Relaxed structures from a DFT study of interstitial H near the interface of GeO2 on Ge(110)

They can include metastable forms and reference structures, such as a clean host or a free molecule. Learned potentials proposed many of the starting structures, and made any amorphous part.

A periodic cell (Ge127H5O71, net moment 1 μB), relaxed in r2SCAN:
203
Lattice="11.3532 0 0 0 12.0419 0 -0.2367 0.3268 27.2834" pbc="T T T"
Ge 8.842 1.877 0.662
Ge 2.8 2.122 0.712
Ge 8.354 10.223 0.735
Ge 7.03 0.262 0.83
Ge 2.581 6.192 0.761
Ge 8.457 6.199 0.777
Ge 2.726 10.044 0.849
Ge 1.472 0.097 0.866
Ge 1.326 4.074 0.893
Ge 7.12 4.122 1.047
Ge 1.17 8.166 1.039
Ge 7.043 8.193 1.064
Ge 4.226 2.169 2.747
Ge 5.605 0.149 2.815
Ge 11.326 0.106 2.838
Ge 9.948 2.162 2.82
Ge 4.142 6.204 2.754
Ge 9.867 6.156 2.835
Ge 4.215 10.145 2.831
Ge 9.79 10.207 2.772
Ge 5.573 4.205 2.922
Ge 11.325 4.172 2.929
Ge 5.63 8.145 3.021
Ge 11.194 8.204 3.032
Ge 1.368 0.117 4.848
Ge 7.018 0.138 4.825
Ge 2.778 2.139 4.772
Ge 8.454 2.14 4.788
Ge 2.773 6.173 4.822
Ge 2.794 10.165 4.846
Ge 8.442 10.187 4.83
Ge 1.385 4.156 4.903
Ge 7.024 4.15 4.889
Ge 8.455 6.142 4.867
Ge 1.353 8.178 4.938
Ge 7.054 8.154 4.987
Ge 5.614 0.138 6.833
Ge 4.184 2.134 6.809
Ge 9.873 2.135 6.81
Ge 4.206 6.156 6.842
Ge 9.865 10.166 6.84
Ge -0.06 0.128 6.85
Ge -0.055 4.141 6.886
Ge 5.613 4.139 6.882
Ge 9.881 6.143 6.881
Ge 11.282 8.161 6.919
Ge 4.208 10.158 6.856
Ge 5.627 8.154 6.97
Ge 7.053 0.125 8.818
Ge 2.76 2.126 8.824
Ge 8.474 2.131 8.829
Ge 2.769 10.15 8.849
Ge 1.345 0.115 8.865
Ge 1.358 4.147 8.89
Ge 7.049 4.132 8.873
Ge 2.784 6.146 8.854
Ge 8.475 6.139 8.912
Ge 1.353 8.137 8.907
Ge 8.458 10.149 8.859
Ge 7.049 8.134 8.974
Ge 4.199 2.115 10.811
Ge 9.899 2.15 10.834
Ge 5.61 4.122 10.849
Ge 4.228 10.127 10.818
Ge 5.617 12.149 10.791
Ge -0.051 4.157 10.906
Ge 4.197 6.122 10.874
Ge -0.037 8.138 10.931
Ge 9.882 10.123 10.857
Ge -0.069 12.147 10.879
Ge 9.846 6.145 10.972
Ge 5.626 8.125 10.995
Ge 7.143 12.144 12.692
Ge 2.774 2.088 12.807
Ge 8.45 2.145 12.8
Ge 1.411 12.096 12.839
Ge 1.354 4.097 12.92
Ge 6.931 4.111 12.902
Ge 2.793 6.116 12.896
Ge 1.449 8.159 12.904
Ge 8.479 10.091 12.86
Ge 2.908 10.159 12.852
Ge 8.358 6.127 12.99
Ge 6.967 8.163 13.101
Ge 5.854 0.265 14.703
Ge 9.862 1.946 14.784
Ge 4.178 2.034 14.807
Ge -0.038 8.072 14.85
Ge 9.888 10.043 14.847
Ge -0.055 12.01 14.791
Ge 11.178 4.018 14.869
Ge 5.438 4.141 14.9
Ge 9.887 6.09 14.925
Ge 4.358 10.374 14.861
Ge 4.136 6.239 14.97
Ge 5.506 8.257 15.222
O 7.014 0.366 16.094
O 6.756 3.989 16.095
H 8.99 10.041 16.085
O 3.117 10.678 16.087
O 3.074 1.621 16.152
O 0.828 4.085 16.344
O 2.984 6.192 16.332
O 0.782 8.107 16.437
O 0.761 11.939 16.374
O 9.082 6.356 16.506
Ge 8.475 1.224 16.647
Ge 2.453 12.141 16.762
O 6.115 8.155 16.908
H 6.333 11.429 17.235
Ge 2.026 7.272 17.309
O 5.612 10.894 17.633
O 11.125 1.923 17.736
O 9.224 12.054 17.725
Ge 6.941 3.696 17.805
O 8.067 2.388 17.899
Ge 0.248 3.576 17.911
O 2.953 8.517 18.094
Ge 9.156 5.82 18.167
Ge 6.083 9.338 18.233
O 10.288 4.55 18.496
O 7.578 5.137 18.548
O 2.722 12.232 18.475
O 5.479 3.143 18.586
O 1.328 6.3 18.584
Ge 10.411 0.722 18.802
O 7.704 9.293 18.899
O 1.577 3.555 19.028
O 9.478 7.13 19.286
O 3.881 5.244 19.422
O 0.121 11.521 19.41
Ge 2.141 5.104 19.58
O 5.071 9.086 19.637
Ge 3.361 8.843 19.765
Ge 1.808 11.675 19.852
Ge 4.834 3.901 20.018
O 9.854 1.678 20.14
Ge 8.247 8.11 20.057
O 2.403 10.142 20.419
O 6.905 7.069 20.457
O 3.158 7.571 20.934
O 3.69 3.008 20.964
O 6.181 4.316 21.039
O 1.95 0.783 21.156
O 1.618 5.279 21.229
O 7.545 0.668 21.342
O 8.77 8.914 21.526
O 4.692 0.443 21.642
Ge 9.032 1.529 21.649
Ge 6.683 5.856 21.664
Ge 3.356 1.545 21.84
Ge 2.013 6.792 21.988
O 8.715 3.146 22.153
O 0.517 7.67 22.158
O 6.302 10.351 22.263
Ge 6.246 12.102 22.333
O 5.352 6.453 22.637
O 8.092 5.692 22.697
O -0.05 10.33 22.748
O 10.122 0.862 22.831
Ge 7.737 9.508 22.828
O 2.906 1.878 23.498
Ge 8.62 4.224 23.497
O 2.692 6.386 23.55
Ge 0.215 8.777 23.464
Ge 10.21 11.377 23.629
O 8.594 10.73 23.718
O 6.365 0.742 23.945
O 7.234 8.242 23.901
Ge 5.761 7.323 24.08
O 10.169 4.529 24.246
O 4.555 3.919 24.414
O 10.134 8.299 24.387
O 4.447 8.377 24.584
O 1.569 8.712 24.605
O 7.419 3.705 24.669
Ge 3.065 3.072 24.766
O 1.697 4.171 24.82
H 3.924 12.177 24.9
Ge 2.046 7.054 25.02
O -0.05 2.072 25.149
O 10.891 11.413 25.226
Ge 0.027 3.815 25.286
Ge 5.956 4.438 25.313
O 6.137 6.171 25.332
Ge 5.383 12.151 25.271
O 0.469 6.382 25.549
O 5.973 10.513 25.603
Ge 10.455 7.46 25.895
Ge 4.756 9.327 26.033
Ge 11.077 0.752 26.296
O 3.197 2.263 26.315
O 3.087 6.785 26.398
O 9.091 6.554 26.48
O 3.36 10.225 26.569
O 5.752 1 26.723
H 8.946 10.34 26.762
H 8.652 3.287 26.861
O 5.762 4.032 26.997
O 11.104 4.162 26.989
O 9.522 0.882 27.1
O 10.951 8.61 27.12
O 5.402 8.282 27.249

A periodic cell (Ge127H5O71, charge +1), relaxed in r2SCAN:
203
Lattice="11.3532 0 0 0 12.0419 0 -0.2367 0.3268 27.2834" pbc="T T T"
Ge 2.79 2.065 0.696
Ge 8.447 6.1 0.747
Ge 1.327 0.108 0.817
Ge 7.158 0.089 0.828
Ge 2.659 6.141 0.803
Ge 2.667 10.054 0.75
Ge 8.437 10.057 0.777
Ge 7.197 3.993 0.936
Ge 1.382 4.053 1.01
Ge 1.204 8.095 1.008
Ge 7.035 8.092 1.016
Ge 8.611 2 1.094
Ge 4.258 2.094 2.714
Ge 5.634 0.06 2.767
Ge 4.237 6.092 2.768
Ge 9.863 6.104 2.821
Ge 4.174 10.1 2.779
Ge 9.825 10.112 2.829
Ge 5.687 4.089 2.863
Ge -0.021 12.074 2.895
Ge 11.302 4.105 2.99
Ge 5.629 8.107 2.984
Ge 11.249 8.12 3.026
Ge 9.967 2.06 3.064
Ge 7.013 0.067 4.826
Ge 2.817 2.078 4.76
Ge 2.827 6.1 4.821
Ge 2.823 10.1 4.846
Ge 1.421 4.098 4.922
Ge 7.043 4.093 4.902
Ge 8.458 6.096 4.861
Ge 1.397 8.101 4.935
Ge 8.45 10.125 4.859
Ge 1.412 12.094 4.873
Ge 8.441 2.072 4.951
Ge 7.046 8.106 4.97
Ge 5.62 0.084 6.838
Ge 4.203 2.089 6.81
Ge 9.899 2.084 6.911
Ge -0.039 4.099 6.9
Ge 5.627 4.096 6.889
Ge 4.226 6.109 6.86
Ge 9.892 6.101 6.875
Ge -0.044 8.107 6.909
Ge 4.223 10.105 6.866
Ge 9.889 10.114 6.852
Ge -0.038 12.12 6.867
Ge 5.643 8.107 6.971
Ge 2.77 2.095 8.818
Ge 7.069 12.13 8.818
Ge 8.484 2.096 8.896
Ge 1.372 4.117 8.903
Ge 7.066 4.099 8.878
Ge 2.795 6.115 8.863
Ge 8.488 6.106 8.91
Ge 1.365 8.103 8.905
Ge 2.781 10.112 8.857
Ge 8.476 10.114 8.865
Ge 1.364 12.121 8.879
Ge 7.064 8.102 8.973
Ge 4.211 2.095 10.799
Ge 5.62 4.104 10.848
Ge 4.237 10.109 10.827
Ge 5.626 12.129 10.783
Ge 9.913 2.13 10.884
Ge -0.039 4.136 10.918
Ge 4.21 6.103 10.878
Ge -0.03 8.117 10.92
Ge 9.893 10.103 10.864
Ge -0.061 12.127 10.887
Ge 9.861 6.123 10.966
Ge 5.636 8.106 10.992
Ge 7.152 12.143 12.682
Ge 2.78 2.073 12.789
Ge 8.462 2.142 12.84
Ge 1.371 4.089 12.927
Ge 6.945 4.106 12.899
Ge 2.803 6.109 12.896
Ge 1.454 8.148 12.887
Ge 8.477 10.087 12.856
Ge 2.901 10.154 12.855
Ge 1.403 12.091 12.851
Ge 8.377 6.117 12.981
Ge 6.981 8.15 13.091
Ge 5.857 0.264 14.685
Ge 4.185 2.038 14.782
Ge 9.861 1.979 14.838
Ge -0.037 8.097 14.822
Ge 9.875 10.053 14.844
Ge -0.076 12.024 14.804
Ge 11.209 4.033 14.89
Ge 5.443 4.141 14.886
Ge 9.906 6.103 14.918
Ge 4.361 10.378 14.855
Ge 4.144 6.241 14.969
Ge 5.514 8.26 15.198
O 7.056 0.338 16.043
O 3.04 1.642 16.096
O 6.756 3.943 16.081
H 8.984 10.026 16.085
O 3.152 10.699 16.107
O 2.987 6.205 16.326
O 0.872 4.093 16.36
O 0.834 8.19 16.376
O 0.763 11.906 16.37
O 9.054 6.395 16.471
Ge 8.441 1.259 16.683
Ge 2.452 12.164 16.738
O 6.146 8.17 16.873
H 6.37 11.444 17.177
Ge 2.031 7.316 17.271
O 5.66 10.925 17.616
O -0.15 1.917 17.737
O 9.231 12.088 17.73
Ge 6.861 3.703 17.808
Ge 0.247 3.592 17.913
O 7.909 2.333 17.972
Ge 9.108 5.81 18.114
O 2.99 8.531 18.063
Ge 6.131 9.362 18.187
O 2.722 0.273 18.448
O 10.183 4.481 18.373
O 5.33 3.258 18.529
O 7.52 5.158 18.508
O 1.25 6.372 18.518
Ge 10.439 0.738 18.789
O 7.756 9.283 18.841
O 1.475 3.658 19.139
O 9.475 7.075 19.273
O 0.134 11.534 19.416
O 3.76 5.338 19.503
Ge 2.015 5.24 19.617
O 5.12 9.127 19.594
Ge 3.411 8.91 19.713
Ge 1.827 11.727 19.82
Ge 4.73 3.973 20.004
Ge 8.266 8.102 20.01
O 9.891 1.728 20.115
O 2.458 10.207 20.373
O 6.892 7.12 20.456
O 3.198 7.67 20.918
O 3.641 3.08 21.017
O 6.14 4.349 20.957
O 1.949 0.815 21.142
O 7.569 0.617 21.233
O 1.397 5.572 21.213
O 8.797 8.925 21.47
O 4.701 0.497 21.612
Ge 9.012 1.535 21.582
Ge 6.652 5.868 21.617
Ge 3.348 1.576 21.835
Ge 1.983 7.029 21.966
O 8.598 3.118 22.127
O 0.656 8.131 22.244
O 6.285 10.348 22.186
Ge 6.262 12.102 22.242
O 5.314 6.434 22.604
O 8.058 5.686 22.654
Ge 7.711 9.481 22.736
O 10.091 0.867 22.776
Ge 8.617 4.228 23.444
O 2.889 1.865 23.504
O 2.682 6.483 23.479
O 0.129 10.626 23.501
Ge 0.283 8.925 23.742
O 8.567 10.641 23.694
O 7.206 8.222 23.815
Ge 10.026 11.543 23.82
O 6.488 0.726 23.852
Ge 5.73 7.321 24.034
O 10.22 4.557 24.075
O 4.661 3.812 24.348
O 10.15 8.252 24.431
O 4.429 8.382 24.573
O 7.528 3.76 24.737
Ge 3.14 3.049 24.758
O 1.889 4.297 24.815
O 1.54 8.589 24.944
H 4.077 12.314 24.94
Ge 2.073 6.901 25.038
Ge 0.166 4.093 25.139
O 0.207 2.304 25.16
Ge 5.549 12.19 25.228
Ge 5.997 4.438 25.279
O 6.102 6.177 25.295
O 0.424 6.186 25.416
O 9.983 12.01 25.501
O 6.022 10.511 25.55
Ge 10.417 7.301 25.871
Ge 4.769 9.373 25.986
Ge 10.884 1.195 26.349
O 3.249 2.272 26.326
O 9.055 6.385 26.421
O 3.1 6.56 26.397
O 3.399 10.315 26.528
O 6.081 1.01 26.649
H 9.082 10.278 26.828
O 5.735 4.032 26.948
O -0.226 4.293 26.95
O 9.659 2.332 27.068
H 10.443 3.51 27.131
O 5.367 8.315 27.22
O 10.915 8.356 27.166

A periodic cell (Ge127H5O71, charge +1), relaxed in r2SCAN:
203
Lattice="11.3532 0 0 0 12.0419 0 -0.2367 0.3268 27.2834" pbc="T T T"
Ge 2.754 2.1 0.658
Ge 8.489 6.113 0.789
Ge 2.636 6.23 0.754
Ge 2.694 10.078 0.823
Ge 8.416 10.137 0.785
Ge 1.336 0.112 0.862
Ge 7.068 0.122 0.883
Ge 7.247 3.977 0.882
Ge 1.369 4.119 0.918
Ge 8.643 1.944 0.953
Ge 7.092 8.124 1.004
Ge 1.182 8.179 1.061
Ge 4.226 2.14 2.697
Ge 4.238 6.116 2.722
Ge 5.583 0.093 2.812
Ge 5.707 4.108 2.815
Ge 4.196 10.106 2.819
Ge 9.812 10.152 2.836
Ge -0.005 0.048 2.925
Ge 11.316 4.129 2.936
Ge 9.856 6.115 2.868
Ge 9.986 2.079 2.954
Ge 5.66 8.112 2.97
Ge 11.215 8.147 3.058
Ge 7.009 0.104 4.831
Ge 2.813 2.107 4.76
Ge 2.838 6.115 4.797
Ge 1.425 0.069 4.893
Ge 8.459 2.098 4.873
Ge 1.418 4.121 4.893
Ge 7.035 4.105 4.88
Ge 8.451 6.105 4.893
Ge 1.394 8.11 4.944
Ge 2.823 10.104 4.863
Ge 8.438 10.153 4.862
Ge 7.05 8.121 4.974
Ge 5.622 0.103 6.847
Ge 4.2 2.104 6.812
Ge 4.226 6.118 6.849
Ge -0.037 0.091 6.873
Ge 9.899 2.1 6.863
Ge -0.036 4.112 6.882
Ge 5.629 4.104 6.88
Ge 9.892 6.109 6.894
Ge -0.047 8.116 6.919
Ge 4.227 10.118 6.874
Ge 9.888 10.128 6.852
Ge 5.643 8.117 6.972
Ge 2.77 2.102 8.823
Ge 7.072 12.138 8.825
Ge 8.49 2.104 8.866
Ge 1.371 4.123 8.893
Ge 7.067 4.104 8.874
Ge 2.796 6.12 8.857
Ge 8.489 6.111 8.923
Ge 1.366 8.109 8.912
Ge 2.782 10.121 8.859
Ge 8.478 10.12 8.868
Ge 1.363 12.129 8.885
Ge 7.067 8.106 8.975
Ge 4.212 2.095 10.806
Ge 5.621 4.102 10.848
Ge 4.241 10.109 10.825
Ge 5.629 12.13 10.793
Ge 9.914 2.131 10.865
Ge -0.038 4.137 10.913
Ge 4.21 6.103 10.877
Ge -0.026 8.117 10.933
Ge 9.896 10.103 10.868
Ge -0.058 12.127 10.894
Ge 9.861 6.124 10.979
Ge 5.638 8.105 10.994
Ge 7.154 12.135 12.695
Ge 2.784 2.072 12.799
Ge 8.459 2.137 12.823
Ge 1.368 4.082 12.926
Ge 6.941 4.102 12.903
Ge 2.804 6.101 12.898
Ge 1.461 8.145 12.9
Ge 2.916 10.147 12.856
Ge 8.483 10.081 12.864
Ge 1.417 12.083 12.853
Ge 8.371 6.113 12.992
Ge 6.979 8.148 13.098
Ge 5.862 0.263 14.703
Ge 4.189 2.032 14.795
Ge 9.862 1.952 14.815
Ge -0.035 8.076 14.836
Ge 9.887 10.04 14.85
Ge -0.061 12.011 14.802
Ge 11.195 4.013 14.884
Ge 5.448 4.136 14.902
Ge 9.904 6.086 14.924
Ge 4.369 10.372 14.862
Ge 4.142 6.233 14.976
Ge 5.513 8.249 15.21
O 7.024 0.367 16.09
O 3.065 1.631 16.126
O 6.767 3.954 16.094
H 8.991 10.026 16.089
O 3.114 10.687 16.07
O 2.982 6.202 16.331
O 0.84 4.078 16.363
O 0.799 8.143 16.413
O 0.76 11.941 16.381
O 9.082 6.362 16.494
Ge 8.463 1.239 16.678
Ge 2.456 12.151 16.746
O 6.134 8.143 16.891
H 6.333 11.434 17.212
Ge 2.027 7.298 17.294
O 5.613 10.886 17.594
O 9.218 12.06 17.742
O 11.14 1.92 17.76
Ge 6.917 3.701 17.814
Ge 0.244 3.579 17.927
O 8.015 2.369 17.953
O 2.96 8.543 18.072
Ge 9.144 5.819 18.151
Ge 6.102 9.34 18.201
O 2.741 0.22 18.456
O 10.253 4.529 18.478
O 7.559 5.153 18.536
O 5.42 3.2 18.568
O 1.293 6.342 18.562
Ge 10.428 0.702 18.805
O 7.728 9.308 18.859
O 1.54 3.602 19.083
O 9.485 7.122 19.277
O 0.145 11.494 19.383
O 3.826 5.3 19.455
Ge 2.084 5.17 19.6
O 5.096 9.094 19.61
Ge 3.384 8.882 19.733
Ge 1.825 11.697 19.826
Ge 4.787 3.949 20.009
Ge 8.264 8.13 20.021
O 9.922 1.625 20.19
O 6.907 7.115 20.441
O 2.449 10.186 20.412
O 3.153 7.62 20.908
O 3.663 3.068 20.995
O 6.159 4.352 21.006
O 1.932 0.818 21.125
O 1.514 5.41 21.23
O 7.535 0.653 21.298
O 8.773 8.949 21.492
O 4.681 0.479 21.581
Ge 8.993 1.547 21.632
Ge 6.666 5.888 21.625
Ge 3.342 1.569 21.809
O 8.64 3.188 22.048
Ge 1.977 6.915 21.967
O 0.534 7.882 22.177
O 6.249 10.358 22.205
Ge 6.219 12.112 22.283
O 5.327 6.478 22.597
O 8.071 5.72 22.677
Ge 7.691 9.521 22.758
O 9.975 0.995 22.971
O -0.046 10.527 22.98
Ge 8.598 4.227 23.421
O 2.914 1.859 23.486
O 2.686 6.494 23.513
Ge 0.219 8.913 23.538
O 8.502 10.744 23.681
Ge 10.06 11.492 23.741
O 6.359 0.762 23.891
O 7.208 8.262 23.85
Ge 5.738 7.345 24.038
O 10.201 4.481 24.122
O 4.589 3.914 24.336
O 10.129 8.361 24.433
O 4.426 8.393 24.58
Ge 3.107 3.07 24.724
O 7.475 3.739 24.675
O 1.763 4.222 24.74
O 1.57 8.811 24.682
Ge 2.106 7.149 25.006
H 3.975 12.256 24.991
Ge 0.106 3.785 25.079
O 0.254 2.064 25.199
Ge 5.972 4.456 25.249
O 6.156 6.189 25.274
Ge 5.452 12.186 25.273
O 10.445 11.61 25.433
O 0.529 6.442 25.497
O 5.994 10.524 25.571
Ge 10.528 7.501 25.901
Ge 4.775 9.355 26.017
O 3.248 2.324 26.305
Ge 10.845 0.983 26.387
O 3.121 6.802 26.387
O 9.398 6.336 26.611
O 3.385 10.248 26.58
O 5.945 1 26.711
O 9.385 1.901 26.774
O 11.091 4.288 26.827
H 10.43 5.05 26.808
H 9.05 10.433 26.821
O 5.745 4.057 26.923
O 10.954 8.645 27.144
O 5.445 8.283 27.198

A periodic cell (Ge127H5O71, charge +1), relaxed in r2SCAN:
203
Lattice="11.3532 0 0 0 12.0419 0 -0.2367 0.3268 27.2834" pbc="T T T"
Ge 2.789 2.147 0.7
Ge 8.466 6.144 0.736
Ge 2.626 10.091 0.743
Ge 2.621 6.181 0.772
Ge 8.412 10.12 0.784
Ge 7.074 0.108 0.902
Ge 1.329 0.19 0.859
Ge 1.325 4.097 0.905
Ge 7.179 4.058 0.932
Ge 1.17 8.138 0.998
Ge 7.04 8.127 1.011
Ge 8.524 2.023 1.105
Ge 4.237 2.13 2.721
Ge 4.206 6.136 2.735
Ge 5.558 0.074 2.811
Ge 9.861 6.121 2.817
Ge 4.126 10.114 2.78
Ge 9.803 10.137 2.83
Ge 11.32 0.043 2.907
Ge 5.661 4.131 2.861
Ge -0.014 4.153 2.945
Ge 10.018 2.106 2.977
Ge 5.614 8.138 2.971
Ge 11.228 8.149 3.021
Ge 7.002 0.094 4.82
Ge 2.801 2.114 4.763
Ge 2.82 6.127 4.808
Ge 1.407 0.079 4.878
Ge 8.439 2.102 4.866
Ge 1.407 4.13 4.91
Ge 7.033 4.122 4.885
Ge 8.448 6.123 4.851
Ge 1.375 8.117 4.933
Ge 2.798 10.113 4.852
Ge 8.433 10.149 4.859
Ge 7.029 8.13 4.96
Ge 5.613 0.107 6.837
Ge 4.193 2.11 6.809
Ge 4.217 6.127 6.848
Ge 9.878 10.133 6.848
Ge -0.052 0.1 6.862
Ge 9.885 2.107 6.857
Ge -0.051 4.121 6.885
Ge 5.621 4.113 6.88
Ge 9.876 6.12 6.871
Ge -0.06 8.123 6.909
Ge 4.215 10.124 6.859
Ge 5.634 8.125 6.966
Ge 2.761 2.11 8.818
Ge 2.772 10.128 8.849
Ge 7.061 12.144 8.817
Ge 8.477 2.111 8.86
Ge 1.359 4.131 8.892
Ge 7.057 4.113 8.871
Ge 2.787 6.127 8.853
Ge 8.478 6.12 8.908
Ge 1.357 8.116 8.902
Ge 8.467 10.128 8.863
Ge 1.354 12.137 8.872
Ge 7.056 8.115 8.969
Ge 4.202 2.104 10.801
Ge 5.612 4.111 10.845
Ge 4.23 10.116 10.818
Ge 5.618 12.137 10.785
Ge 9.906 2.138 10.856
Ge -0.047 4.146 10.909
Ge 4.202 6.111 10.871
Ge -0.035 8.125 10.923
Ge 9.887 10.111 10.861
Ge -0.067 12.135 10.882
Ge 9.851 6.133 10.967
Ge 5.629 8.114 10.988
Ge 7.144 12.143 12.685
Ge 2.775 2.081 12.795
Ge 8.452 2.142 12.815
Ge 1.407 12.093 12.842
Ge 1.362 4.093 12.92
Ge 6.936 4.109 12.897
Ge 2.798 6.113 12.892
Ge 1.45 8.152 12.893
Ge 8.475 10.089 12.856
Ge 2.902 10.156 12.85
Ge 8.363 6.122 12.983
Ge 6.97 8.157 13.092
Ge 5.853 0.268 14.693
Ge 4.18 2.039 14.791
Ge 9.858 1.959 14.805
Ge -0.043 8.084 14.832
Ge 9.878 10.048 14.843
Ge -0.068 12.016 14.793
Ge 11.188 4.022 14.873
Ge 5.44 4.143 14.893
Ge 9.894 6.094 14.919
Ge 4.357 10.379 14.855
Ge 4.141 6.242 14.967
Ge 5.509 8.263 15.209
O 7.028 0.36 16.071
O 3.053 1.637 16.119
O 6.755 3.966 16.088
H 8.983 10.037 16.082
O 3.13 10.694 16.091
O 0.839 4.088 16.348
O 2.979 6.199 16.32
O 0.802 8.15 16.403
O 0.758 11.929 16.369
O 9.072 6.367 16.49
Ge 8.459 1.241 16.664
Ge 2.449 12.158 16.745
O 6.144 8.174 16.884
H 6.343 11.448 17.208
Ge 2.027 7.298 17.282
O 5.633 10.918 17.632
O 11.146 1.921 17.737
O 9.217 12.069 17.735
Ge 6.907 3.701 17.807
O 8.005 2.37 17.936
Ge 0.243 3.583 17.91
Ge 9.136 5.816 18.145
O 2.973 8.533 18.06
Ge 6.112 9.358 18.207
O 2.717 0.239 18.457
O 10.247 4.526 18.459
O 7.552 5.149 18.532
O 1.295 6.34 18.548
O 5.415 3.188 18.564
Ge 10.419 0.727 18.798
O 7.733 9.299 18.874
O 1.538 3.599 19.067
O 9.481 7.109 19.279
O 0.124 11.524 19.409
O 3.828 5.284 19.454
Ge 2.084 5.166 19.585
O 5.097 9.105 19.609
Ge 3.386 8.883 19.721
Ge 1.814 11.703 19.83
Ge 4.782 3.929 20.009
Ge 8.263 8.114 20.032
O 9.894 1.695 20.149
O 2.432 10.178 20.388
O 6.907 7.099 20.456
O 3.174 7.618 20.897
O 3.665 3.046 20.997
O 6.157 4.333 21.004
O 1.937 0.801 21.146
O 1.51 5.414 21.21
O 7.529 0.697 21.268
O 8.786 8.926 21.503
Ge 9.001 1.571 21.612
Ge 6.648 5.87 21.634
O 4.673 0.466 21.66
Ge 3.333 1.565 21.843
Ge 1.995 6.91 21.949
O 8.664 3.187 22.123
O 0.575 7.901 22.168
O 6.3 10.369 22.204
Ge 6.25 12.12 22.279
O 5.306 6.47 22.595
O 8.019 5.708 22.725
Ge 7.714 9.499 22.777
O 10.014 0.926 22.876
O 0.042 10.505 23.081
O 2.862 1.881 23.503
Ge 8.649 4.262 23.472
O 2.689 6.455 23.494
Ge 0.238 8.859 23.574
O 8.559 10.683 23.725
Ge 10.095 11.475 23.728
O 6.463 0.748 23.89
O 7.196 8.248 23.859
Ge 5.728 7.326 24.041
O 10.219 4.62 24.147
O 4.663 3.79 24.347
O 10.129 8.282 24.388
O 4.426 8.389 24.571
Ge 3.116 3.064 24.76
O 7.565 3.716 24.774
O 1.529 8.664 24.773
O 1.849 4.281 24.852
Ge 2.059 6.988 25.013
H 4.049 12.34 24.987
O 0.07 2.289 25.059
Ge 0.126 4.075 25.242
Ge 6.002 4.414 25.272
O 6.119 6.15 25.27
Ge 5.521 12.21 25.264
O 10.437 11.746 25.42
O 0.441 6.275 25.455
O 5.993 10.532 25.578
Ge 10.422 7.37 25.852
H 8.735 2.291 25.967
Ge 4.751 9.372 25.993
Ge 10.933 1.145 26.273
O 3.227 2.265 26.323
O 9.059 6.456 26.412
O 3.09 6.701 26.384
O 3.372 10.301 26.532
O 6.102 1.039 26.663
O 9.237 1.952 26.736
H 9.045 10.426 26.819
O 5.73 4.036 26.945
O -0.228 4.206 26.973
O 10.901 8.461 27.129
O 5.39 8.308 27.2
